Simulation summary

crystal; system; theory; remark; relative contribution of the named vibration to the band [%]
OH-terminated α-cristobalite SiO2(101) with 4.9 single Si-OH groups per nm²; "band of the rock of CH3 bonded to C (the highest in wavenumber of 5 such; one mode per cell) at the reacting site after the step O-HfCl3* + tBuOH → O-HfCl2(OtBu)* + HCl (earlier: HfCl4 binds at O-H and loses Cl as HCl), cell covering 1.6 square nanometres"; r2SCAN+rVV10; the product may have lower forms; 73